Calculated properties

When monoclinic KTcPO5 in C2 is calculated with HSE, the theoretical band gap is 2.73 eV.
We ran HSE on orthorhombic La5P3Te in Cmcm and found that its theoretical band gap is 0.00 eV.
When tetragonal Cs2TlCoICl5 in I4/mmm is calculated with r2SCAN+rVV10, the theoretical band gap is 0.73 eV.
When BaHfSe3 in Pnma is calculated with an optimally tuned hybrid with spin-orbit coupling, the theoretical band gap is 1.38 eV.
When tetragonal SrCa4O5 in I4/m is calculated with SCAN, the theoretical band gap is 4.04 eV.
When triclinic MgWMo2Se6 in P-1 is calculated with r2SCAN+rVV10, the theoretical band gap is 0.53 eV.
We ran HSE on orthorhombic MgVSe2 in Pmma and found that its theoretical band gap is 2.93 eV.
When monoclinic PtHfIrO6 in Pm is calculated with r²SCAN, the theoretical band gap is 0.00 eV.